DFT results

a-Al<sub>0.5</sub>Ba<sub>0.24</sub>Si<sub>0.18</sub>La<sub>0.08</sub>O<sub>x</sub>N<sub>y</sub> (N/(N+O) = 0.22) was studied in r2SCAN+rVV10 (remark: a learned potential made the glass), where its density ρ equals 4.013 g/cm3, its E-modulus equals 88.0 GPa, its average cation coordination equals 5.01, its mean bond length ⟨d⟩ equals 2.209 Å and its formation energy relative to the pure elements equals -2.80 eV per atom.

Within r²SCAN, amorphous Al67B17Si16 oxide (remark: a learned potential made the glass) is found to have a DC dielectric constant of 6.51.

a-As<sub>9</sub>Ge<sub>25</sub>Se<sub>66</sub> was studied in r2SCAN with HSE06's shift (remark: a learned potential made the glass), where its refractive index (1550 nm) equals 2.565.

Within r²SCAN, a-Zr<sub>0.65</sub>Ga<sub>0.19</sub>Ta<sub>0.16</sub>O<sub>1.985</sub> (remark: a learned potential made the glass) is found to have a DC dielectric constant of 21.8.

amorphous B62Al33Si5 oxide was studied in r²SCAN (remark: a learned potential made the glass), where its DC dielectric constant equals 4.75.

a-Ge<sub>17</sub>Sb<sub>25</sub>Se<sub>21</sub>Te<sub>37</sub> was studied in r2SCAN with HSE06's shift (remark: a learned potential made the glass), where its refractive index (1550 nm) equals 4.297.

Within r²SCAN, amorphous Ta31Zr27La24Si18 oxide (remark: a learned potential made the glass) is found to have a DC dielectric constant of 18.0.

a-Ta<sub>0.61</sub>Hf<sub>0.21</sub>Si<sub>0.18</sub>O<sub>2.305</sub> was studied in r2SCAN with HSE06's shift (remark: a learned potential made the glass), where its computed Tauc gap equals 4.84 eV and its refractive index (633 nm) equals 1.990.

Within r2SCAN with HSE06's shift, a-Si<sub>0.5</sub>Al<sub>0.29</sub>K<sub>0.21</sub>O<sub>1.54</sub> (remark: a learned potential made the glass) is found to have a computed Tauc gap of 6.33 eV and a refractive index (633 nm) of 1.485.

amorphous Nb70La30 oxide was studied in r²SCAN (remark: a learned potential made the glass), where its DC dielectric constant equals 21.4.

a-Ta<sub>0.68</sub>Hf<sub>0.22</sub>Sc<sub>0.1</sub>O<sub>2.29</sub> was studied in r2SCAN+rVV10 (remark: a learned potential made the glass), where its density ρ equals 7.888 g/cm3, its E-modulus equals 116 GPa, its average cation coordination equals 5.96, its mean bond length ⟨d⟩ equals 2.020 Å and its formation energy relative to the pure elements equals -3.23 eV per atom.

amorphous Si51Al49 oxynitride with 6% N was studied in r2SCAN with HSE06's shift (remark: a learned potential made the glass), where its computed Tauc gap equals 6.00 eV and its refractive index (633 nm) equals 1.577.